DFT results

We ran SevenNet-l3i5 (machine-learned potential) on Cs2AgBiBr6 (space group Fm-3m) and found that its formation energy is -1.2 eV/atom. We ran GGA-PBEsol on Ca3LaPd2Zn4 (space group C2) and found that its formation energy is -0.5 eV/atom. When HfZrGeN (space group P-6m2) is calculated with GGA-PBEsol, the formation energy is -1.3 eV/atom. We ran r²SCAN+rVV10 on ordered TiS0.5Se1.5 (space group P-1) and found that its formation energy is -1.4 eV/atom. We ran GGA-PBEsol on AlIn2MgSr (space group I-4m2) and found that its formation energy is -0.3 eV/atom. When ZnCu2Au (space group Pmmm) is calculated with r²SCAN+rVV10 (remark: doubtful: it includes the strain energy of another functional's geometry), the formation energy is -0.1 eV/atom. We ran r²SCAN+D3(BJ) on GaBa2SbO6 (space group Fm-3m) and found that its formation energy is -2.5 eV/atom. We ran SevenNet-0 (machine-learned potential) on Ga4GeAs2Se (space group I-42m) and found that its formation energy is -0.3 eV/atom. We ran MACE-MPA-0 (machine-learned potential) on Zn2BeSeTe2 (space group P6_3mc) and found that its formation energy is -0.5 eV/atom. We ran PET-OMAD-S (machine-learned potential) on L12 Rh3Zr and found that its formation energy is -0.7 eV/atom. We ran r²SCAN on Rb2WO2F4 (space group C2/m) and found that its formation energy is -2.8 eV/atom. When Au2NbCd (space group P4/mmm) is calculated with BEEF-vdW, the formation energy is -0.1 eV/atom. When Ba2AgAu4Sb3 (space group P-4m2) is calculated with GGA-PBEsol, the formation energy is -0.6 eV/atom. We ran rev-vdW-DF2 on PdIrGe (space group P-62m) and found that its formation energy is -0.1 eV/atom. We ran LDA on ZnScInO4 (space group R3m) (remark: doubtful: it includes the strain energy of another functional's geometry) and found that its formation energy is -2.5 eV/atom. We ran PET-OMat-S (machine-learned potential) on SnCuAg (space group Imm2) and found that its formation energy is 0.1 eV/atom. When GaZn2Sc (space group P4/mmm) is calculated with LDA, the formation energy is -0.4 eV/atom. We ran PET-OMat-S+D3(BJ) (machine-learned potential) on Tl3CuP2Te2 (space group P-4m2) and found that its formation energy is 0.1 eV/atom. We ran PBEsol+D3(BJ) on AlGa2BSb4 (space group I-42m) (remark: doubtful: it includes the strain energy of another functional's geometry) and found that its formation energy is 0.1 eV/atom. When Mg2TaCu (space group I4/mmm) is calculated with r²SCAN+SOC, the formation energy is 0.3 eV/atom. When ScKTe2 (space group R-3m) is calculated with RPA@r²SCAN, the formation energy is -1.5 eV/atom. We ran r²SCAN on AlYTe3 (space group P2_1/m) and found that its formation energy is -1.1 eV/atom. We ran r²SCAN+rVV10 on ordered Sn0.25Ge0.75O (space group P1) and found that its formation energy is -1.3 eV/atom. We ran r²SCAN on MgCaAsH (space group P4/nmm) and found that its formation energy is -0.9 eV/atom. We ran RPA@r²SCAN on ordered Sr0.5Ca0.5O (space group P4/mmm) and found that its formation energy is -3.1 eV/atom. When InZr2C (space group R-3m) is calculated with LDA, the formation energy is -0.8 eV/atom. We ran GGA-PBEsol on Nb2TaC3 (space group P4/nmm) and found that its formation energy is -0.7 eV/atom. When PtIrMo4Nb2 (space group Pm) is calculated with TPSS (remark: doubtful: it includes the strain energy of another functional's geometry), the formation energy is -0.2 eV/atom. We ran HSE on AlNb4TiC2 (space group P-6m2) and found that its formation energy is -0.5 eV/atom. We ran LDA on Y2InSc3O6 (space group C2/m) and found that its formation energy is -2.8 eV/atom. We ran HSE on Pb7Si (space group R3m) and found that its formation energy is 0.3 eV/atom. We ran SG4 on Pd2P (space group Fm-3m) and found that its formation energy is -0.5 eV/atom.